Simulation summary

crystal & space group & case & method & remark & result \\
\hline
AgInSn2 & P4/mmm & +2.25% [100]/[001] shear strain & r2SCAN meta-GGA & without LO-TO splitting & ω_max(Γ) 103 cm^-1 \\
CaNbO6Sb & Cm & - & DFT (PBEsol) & - & effective mass of electrons 0.71 mₑ \\